- monoclinic PdAgO2 (space group C2/m): r2SCAN shifted to the HSE06 gap long-wavelength index of refraction 2.93, high-frequency dielectric constant ε∞ 8.61, real refractive index (589 nm) 3.54, Δn (long-wavelength limit) 0.141, birefringence value (Δn) at λ = 589 nm 0.150, E_onset (direct absorption, α = 1/μm) 2.13 eV
- α-PbO2-type zinc(II) fluoride: r²SCAN Vzz at the Zn nucleus -0.93 ×10²¹ V/m², electric field gradient asymmetry η at the zinc nucleus 0.32, absolute value of the nuclear quadrupole coupling constant of zinc 2.73 MHz, highest pure quadrupole resonance frequency of zinc 0.804 MHz, Vzz at the F nucleus -8.19 ×10²¹ V/m², electric field gradient asymmetry η at the fluorine nucleus 0.60
- PaOBrCl (space group R3m): r2SCAN+rVV10 real relative permittivity (n² − k²) at 633 nm 3.4, imaginary permittivity ε″ at 633 nm 0.01
- Th(HSO4)2(SO4) (space group P-1): r²SCAN atomic volume 12.6 Å³/atom
- tetragonal Pt3RuSc4 (space group I4/mmm): r²SCAN unscreened Drude ħω_p 5.20 eV, minimum Drude plasma frequency over polarization directions 4.62 eV, lowest plasmon energy 12.05 eV, plasmonic quality factor −ε1/ε2 at 633 nm 0.47, solar absorptance αs (opaque) 38 %, VLT (10 nm film) 41 %
- rhombohedral NaInC2O6 (space group R-3): r²SCAN hole eff. mass (ab plane) 3.2 mₑ
- tetragonal In2AgNaS4 (space group I-4): r2SCAN+rVV10 E_hull 45 meV atom⁻¹, E_coh 3.53 eV atom⁻¹, calculated density 4.02 g/cm³
- orthorhombic In9Mg2Ca3 (space group Immm): r²SCAN ρλ product along the least favorable axis 20.9 ×10⁻¹⁶ Ω m²